DFT results

Task: estimate the transition-state theory on optB88-vdW//r2SCAN+rVV10 result for bis(ethylcyclopentadienyl)ruthenium adsorbed on a full inhibitor layer of (dimethylamino)trimethylsilane (bound by SiMe3(NMe2) + H* → SiC3H9* + C2H7N; 3.1 per nm²), less one molecule per cell, on HfO2(-111) (monoclinic, hydroxylated, terminal OH 2.3/nm², bridging OH 2.3/nm²) (supercell area 1.31 nm², p_gas = 10 Pa) (remark: not checked against measurements; the reference layer relaxed to a lower form; with estimated vibrations).
Answer: lg θ_eq for molecular adsorption at 250 °C, with no reactions considered -7.2